With r2SCAN+U+rVV10, we obtain for CrF3·9H2O (R3, No. 146) a nearest-neighbour O–H distance of 0.99 Å, a nearest-neighbour H–F distance of 1.53 Å and a nearest-neighbour Cr–O distance of 1.97 Å.
With r²SCAN, we obtain for La2In8Ga (P4/mmm, No. 123) a Fermi-level DOS projected onto La 5d orbitals (per eV per La atom) of 0.48, a Fermi-level DOS projected onto La 4f orbitals (per eV per La atom) of 0.13, a Fermi-level DOS projected onto In 5s orbitals (per eV per In atom) of 0.082, a Fermi-level DOS projected onto In 5p orbitals (per eV per In atom) of 0.27, a Fermi-level DOS projected onto Ga 4s orbitals (per eV per Ga atom) of 0.097 and a Fermi-level DOS projected onto Ga 4p orbitals (per eV per Ga atom) of 0.14.
With r²SCAN, we obtain for Mn2Co6C (Fm-3m, No. 225) a reflectance at a wavelength of 450 nm of 60 %, a reflectance at a wavelength of 550 nm of 52 %, a reflectance at a wavelength of 633 nm of 50 % and a reflectance at a wavelength of 650 nm of 50 %.
With r²SCAN, we obtain for Y2AgZn3Ga4 (P-4m2, No. 115) a (ρλ)_max (worst transport axis) of 18.2 ×10⁻¹⁶ Ω m².
Calculations on C4H4BaO6 (P21/c, No. 14) with r2SCAN+rVV10 yield an E(VB) − E(VB−1) of 0.00 eV.
With r2SCAN+rVV10, we obtain for Ca3Ga2Sb4 (Pnnm, No. 58) an enthalpy of formation of -0.8 eV atom⁻¹.
With r²SCAN, we obtain for ordered CrAs0.75P0.25 (Pmm2, No. 25) a (ρλ)_max (worst transport axis) of 48.2 ×10⁻¹⁶ Ω m².
With r2SCAN+U+rVV10, we obtain for CsCoScCl6 (C2) an E_hull of 45 meV/atom and a mass per unit volume of 2.71 g/cm^3.
Calculations on the 119Sn Mössbauer spectrum of GaSn2 (R-3m, No. 166) with r²SCAN yield a Sn Mössbauer isomer shift with respect to CaSnO3 or SnO2 of 2.47 mm/s, a quadrupole splitting (QS) at the Sn site of 0.65 mm/s, a Sn-site V_zz of -7.83 ×10²¹ V/m² and a tin electric field gradient (EFG) asymmetry parameter of 0.02.
With r2SCAN+rVV10, we obtain for Tl4CeTe4 (C2/m) an E_hull of 47 meV/atom, a cohesion energy of 3.34 eV atom⁻¹, a mass per unit volume of 7.64 g/cm^3 and an energy of formation including the spin-orbit interaction of -0.651 eV atom⁻¹.
Calculations on Pd5Zn2In (I4/mmm, No. 139) with r²SCAN yield an elastic shear modulus of 55.8 GPa, a tensile modulus of 150 GPa, a Poisson coefficient of 0.34, a mass per unit volume of 10.8 g/cm^3, a hydrostatic bulk modulus of 160 GPa and a Ranganathan–Ostoja-Starzewski anisotropy index of 0.76.
With r²SCAN, we obtain for Ca4NiZn (C2/c, No. 15) a g(E_F) of 0.60 per eV per atom.
With r2SCAN shifted to the HSE06 gap, we obtain for SrMgZn2O4 (I-42m) a n_∞ of 1.90, a high-frequency relative permittivity of 3.62, a refractive index at 589 nm of 1.96, a static electronic birefringence of 0.077, a Δn(589 nm) of 0.081 and an Abbe number V_d of 22.
With r²SCAN, we obtain for Pt15AgZn4 (P4/mmm, No. 123) a colour parameter L* of 86, a redness (a*) of -2, a b* (CIELAB color) of 5 and a C* of 5.
With r²SCAN, we obtain for Y5PdZn4 (P4/mmm, No. 123) a 400–700 nm absorption cross section per volume of a sphere in water in the small-particle limit of 19 μm²/μm³ and a 700–1350 nm absorption cross section per volume of a sphere in water in the small-particle limit of 7.5 μm²/μm³.
With r2SCAN+U, we obtain for CoPtTaO6 (P42nm, No. 102) a number of electrons in occupied 2p states per O atom of 4.9 and a centre of gravity of the occupied O 2p states with respect to the top of the valence band of -3.89 eV.
Calculations on aramayoite (Ag3BiSb2S6) with HSE yield a calculated minimum direct band gap of 1.97 eV, a calculated band gap with SOC of 1.55 eV and a calculated E_g^dir (with SOC) of 1.58 eV.
With r²SCAN, we obtain for Y4NiPd3 (Pmm2, No. 25) a nearest-neighbour Ni–Pd distance of 2.78 Å, a nearest-neighbour spacing d(Pd–Pd) of 2.86 Å, a nearest-neighbour Y–Ni distance of 2.86 Å and a nearest-neighbour Y–Pd distance of 2.89 Å.
With r2SCAN+rVV10, we obtain for NH4CuWSe4 (P1) a number of electrons in occupied 5d states per W atom of 4.4, a centre of gravity of the occupied W 5d states with respect to the top of the valence band of -3.22 eV, a number of electrons in occupied 4p states per Se atom of 4.5 and a centre of gravity of the occupied Se 4p states with respect to the top of the valence band of -2.71 eV.
Calculations on ScMg2TiCu4 (P4/mmm, No. 123) with r²SCAN yield a V/N of 15 Å3/atom.
Calculations on KGdBeS3 (Cmcm) with r²SCAN yield a total magnetic moment per atom of 0.0 μB per atom.
Calculations on Ti5Se8 (C2/m, No. 12) with HSE yield a calculated minimum direct band gap of 0.48 eV.
Calculations on La6Cu6O17 (C2/m, No. 12) with r²SCAN yield a g(E_F) of 0.14 per eV per atom.
With r2SCAN+rVV10, we obtain for Cs2U2TiS6 (C2/m, No. 12) an absolute value of the nuclear quadrupole coupling constant of titanium of 19.5 MHz and a highest-frequency Ti NQR line of 4.12 MHz.